DFT results

* a-Al2O3 (7.2 OH/nm²), trimethylindium adsorbed on a full inhibitor layer of (dimethylamino)trimethylsilane (bound by SiMe3(NMe2) + H* → SiC3H9* + C2H7N; 2.7 per nm²), 1.11 nm² cell: r²SCAN+rVV10 (remark: one patch of a glass that a learned potential made; the slab has a lower form) shortest distance from the molecule's In to an inhibitor's H 2.70 angstrom, height of the precursor In atom above the topmost heavy atom of the undisturbed layer 0.4 angstrom, net molecular charge in the adsorbed state (Bader partitioning) 0.01 e